Computed values

r²SCAN gives B2NP (Pmn21, orthorhombic) a hole mass (harmonic mean over directions) of 0.352 m_e.